Computed values

According to r2SCAN+D3(BJ), monoclinic ordered Sn$_{0.75}$Ge$_{0.25}$P [C2/m] has a ΔE$_{mix}$ vs. R$\bar{3}$m GeP and R$\bar{3}$m SnP of 19.27 meV/atom.